Computed values

According to SevenNet-0 (machine-learned potential), W₃Mo₂C₅ (Cm) ((100) in-plane biaxial strain of +1.5%) has a V/N of 10.7 Å³ per atom.